Computed values

r²SCAN predicts that a near-interface Ga dangling bond (three N neighbours) with an extra F, Si3N4 on polar-face GaN (0.6 Å into the GaN from its (0001) gallium-face interface with Si3N4 (interface 1)) (remark: one site in one model; the site was built around H, so may be tight; a lower structure may be missing; the passivant also bonds to other atoms; not checked against measurements) has an energy to release F into an interstitial site 4.9 Å into GaN, Fermi level mid-gap in GaN of 4.77 eV.